Computed values

r²SCAN+rVV10 gives the reaction GaCl3(g) → GaCl2* + Cl* (dissociative adsorption; GaCl2 goes to the N rest atom and Cl to the Ga adatom) at an adatom and the nearest rest atom (bare Ga and bare N) on clean GaN(000-1)-2×2 with Ga adatoms (1.05 nm² cell) a TS distance between the Ga and N atoms that become bonded of 1.82 Å, a TS distance between the Cl and Ga atoms that become bonded of 2.16 Å, a TS bond length of the Ga–Cl bond that is cleaved of 3.87 Å and a lower bound on the size of the imaginary frequency along the reaction coordinate at the TS of 35 cm-1.